Computed values

Formula & Symmetry & System & Functional & Computed electronic band gap [eV] \\
\hline
Pb3SSe2 & C2/m & Immm order & HSE12s & 0.7 \\
AgAlLaY & P4mm & - & r2SCAN-L & 0.0 \\
HgP$_2$ & P6$_3$/mmc & ε$_{biax}$ = +2% in the (0001) plane & HSE06+D3 & 0.5 \\
C16H11N3 & P-1 & at 3 GPa & optB88-vdW & 1.6 \\
In$_3$Te$_4$ & R$\bar{3}$m & +6.75% [11$\bar{2}$0]/[0001] shear strain & HSE06+D3(BJ) & 0.0 \\
MnCoCu2Te4 & P-42m & - & PBEsol+DMFT & 0.0 \\
α-O & - & at p = 1.5 GPa & mBJ & 4.8 \\
AlC$_2$Zr$_5$ & P$\bar{6}$m2 & - & MN12-SX & 0.0 \\
Ca$_2$Cu$_2$Mg$_3$ & C2/m & - & PBEsol & 0.0 \\
C$_2$Mo$_2$N$_4$Nb$_3$W & Cm & - & AM05 & 0.0 \\
MgSe$_2$Zr & P6$_3$/mmc & - & QSGW & 0.8 \\
F$_6$S & Im$\bar{3}$m & at p = 6 GPa & RS-DDH & 13.3 \\